Calculated properties

TiSiO$_{4}$ (titanium orthosilicate) [F$\bar{4}$3m] / GGA-PBEsol (remark: doubtful) / hole effective mass m$_{h}$* harmonically averaged over directions 1.632 m0
MgZnO2 [R3m], +1.5% biaxial strain in the (0001) plane / DFT-LDA / frequency of the lowest Γ-point optical mode (negative values denote imaginary frequencies) 118.2 cm-1